{"formula": "2H-NbSe2", "case": "freestanding sheet, 2 ML", "xc": "r2SCAN+D3(BJ)", "cleavage energy Ecl [J/m2]": 0.48}
{"formula": "rhombohedral B4N3P", "sg": "R-3m, No. 166", "case": "freestanding sheet, thickness 1 layer", "xc": "r2SCAN+D3(BJ)", "cleavage energy Ecl [J/m2]": 0.29}
{"formula": "monoclinic Ga4Se3S", "sg": "Cm, No. 8", "case": "freestanding sheet, thickness 1 layer", "xc": "LDA", "cleavage energy Ecl [J/m2]": 0.15}
{"formula": "1T-PtSe2", "sg": "P-3m1", "case": "sheet, 3 layers", "xc": "PBE+D3(BJ)", "cleavage energy Ecl [J/m2]": 0.74}
{"formula": "rhombohedral BiSbS3", "sg": "R3m, No. 160", "case": "freestanding sheet, 2 ML", "xc": "PBE+D3(BJ)", "cleavage energy Ecl [J/m2]": 0.36}
{"formula": "monoclinic MoReS4", "sg": "C2/m, No. 12", "case": "freestanding sheet, 2 ML", "xc": "PBE+D3(BJ)", "cleavage energy Ecl [J/m2]": 0.59}
{"formula": "rhombohedral TlGaTeS", "sg": "R3m, No. 160", "case": "freestanding sheet, 2 ML", "xc": "PET-MAD-S 1.6 (machine-learned potential)", "remark": "doubtful: it includes the strain energy of another functional's geometry", "cleavage energy Ecl [J/m2]": 0.10}
{"formula": "monoclinic BiSb3Se2Te4", "sg": "Pm, No. 6", "case": "freestanding sheet, thickness 1 layer", "xc": "PBE+D3(BJ)", "cleavage energy Ecl [J/m2]": 0.44}
{"formula": "β-MgCl2", "sg": "P-3m1", "case": "sheet, 1 layer", "xc": "SevenNet-l3i5+D3(BJ) (machine-learned potential)", "cleavage energy Ecl [J/m2]": 0.20}
{"formula": "InGaSSe", "sg": "R3m", "case": "sheet, 1 layer", "xc": "PET-OMat-S+D3(BJ) (machine-learned potential)", "cleavage energy Ecl [J/m2]": 0.23}
{"formula": "Bi3SbTe6", "sg": "Cm", "case": "sheet, 1 layer", "xc": "PBE+D3(BJ)", "cleavage energy Ecl [J/m2]": 0.45}
{"formula": "monoclinic Sb4SSe2Te3", "sg": "Cm, No. 8", "case": "freestanding sheet, thickness 1 layer", "xc": "PBE+D3(BJ)", "cleavage energy Ecl [J/m2]": 0.42}
{"formula": "rhombohedral In2TeSe", "sg": "R3m, No. 160", "case": "freestanding sheet, 3 ML", "xc": "PBE+D3(BJ)", "cleavage energy Ecl [J/m2]": 0.32}
{"formula": "monoclinic Bi2Sb2SeTe5", "sg": "Cm, No. 8", "case": "freestanding sheet, 2 ML", "xc": "PBE+D3(BJ)", "cleavage energy Ecl [J/m2]": 0.45}
{"formula": "monoclinic Hf4TiS10", "sg": "C2/m, No. 12", "case": "freestanding sheet, 2 ML", "xc": "PET-OMAD-S+D3(BJ) (machine-learned potential)", "cleavage energy Ecl [J/m2]": 0.72}
{"formula": "Zn2NCl", "sg": "R3m", "case": "sheet, 2 layers", "xc": "PBE+D3(BJ)", "cleavage energy Ecl [J/m2]": 0.38}